Computed values

[rev-vdW-DF2] Cu(111) with adsorbed CHNH2: shortest bond from adsorbate C to surface Cu = 2.02 Å, C-H bond length within the adsorbate = 1.10 Å, C-N bond length within the adsorbate = 1.34 Å, N-H bond length within the adsorbate = 1.02 Å